In2Al5P4As3 (space group R3m) by r2SCAN => orientationally averaged effective hole mass (harmonic average) 0.324 mₑ
B4 C1 Cl6 O1 (space group #160), pressurized to 1 GPa by rev-vdW-DF2 (remark: doubtful) => orientationally averaged effective hole mass (harmonic average) 5.350 mₑ